DFT results

Within vdW-DF-C09, the (001) surface of MnP-type NiSi (Pnma) (11.2 Å film) is found to have a WF of 4.38 eV. In experiments on NiSi (Pnma), the work function is 4.7 eV.

Within optB86b-vdW, a (11-20)-oriented AlZr surface (P-6m2) (7.7 Å film) is found to have a WF of 3.33 eV.

a (0 1 0)-oriented W3GeSi5 surface (Fmm2) (13.7 Å film) was studied in PBEsol, where its WF equals 4.45 eV.

The (10-10) surface of MoC (P63/mmc) (12.6 Å film) was studied in PBE, where its WF equals 4.44 eV. In the lab, MoC (phase not stated) shows a work function of 3.8 eV.

Within PBEsol, Cl substituting for Te (site 4 of 4) in a sheet of Ga3Te2Se (1 in 12) (remark: doubtful: the k-mesh, or the interpolation on it, may be too coarse) is found to have a WF of 3.72 eV.

A (001)-oriented film of molybdenum digermanide (MoGe2) (about 8 Å thick, with Al for the outermost Ge) was studied in PBE, where its WF equals 3.56 eV.

Within PBEsol, tungsten-site vanadium in a sheet of tungsten disulfide (WS2) (25% V) is found to have a WF of 5.76 eV.

Within LDA, As_Se in a sheet of iron selenide (FeSe) (5.56% As) (remark: doubtful) is found to have a WF of 4.38 eV.

a (11-20)-oriented Si2CGe surface (P3m1) (5.2 Å film) was studied in rev-vdW-DF2, where its WF equals 5.29 eV.

Within PBEsol, Cl_S (5-fold site) in a sheet of Sb4S3Te3 (1 in 6) (remark: doubtful) is found to have a WF of 4.18 eV.

The (100) surface of RhCo (Pmmn) (6.5 Å film) was studied in LDA, where its WF equals 4.89 eV.

a (1 0 0)-oriented NaAlSi surface (P4/nmm) (12.3 Å film) was studied in RPBE, where its WF equals 3.27 eV.